Calculations on Pb1 Se2 Sn3 Te2 in No. 65 with revTPSS (remark: doubtful: the cell and its end members may not have kept one structure) yield a mixing enthalpy with respect to Cmmm PbSn$_3$Te$_4$ and Cmmm PbSn$_3$Se$_4$ of 40.19 meV per atom.